Within r²SCAN, against HSE06's band edges, a C_{N} center in BeGeN2 (Pna21, No. 33) is found to have a donor depth below Ec of 4.71 eV, an acceptor CTL w.r.t. VBM of 1.58 eV, a deepest defect energy level (above the VBM or below the CBM, whichever is closer) of 1.58 eV, an E_peak of the acceptor emission of 2.64 eV and a classical carrier capture barrier ΔEb of 2.16 eV.

KCdZn2(BO3)2F (P-31c, No. 163) was studied in r²SCAN, where its net spin moment equals 0.00 μB per atom.

Within HSE, B3AsO6 (Cc, No. 9) is found to have a calculated energy band gap of 6.69 eV.

La3CuO2S3 (Pnma) was studied in r²SCAN, where its net spin moment equals 0.00 μB per atom.

Within r²SCAN+rVV10, the (010) surface of Rb5SnO3 (C2/m) is found to have an electron work function of 2.04 eV.

Ti4InC3 (P63/mmc, No. 194) was studied in r²SCAN, where its elastic shear modulus equals 135 GPa and its Young's modulus equals 323 GPa.

Within r²SCAN, the (111) surface of Ta3Cr3C (Fd-3m, No. 227) (spin-restricted) is found to have an E_surf of 3.06 J/m².

PdPtAu (P-3m1) was studied in r²SCAN, where its net spin moment equals 0.00 μB per atom.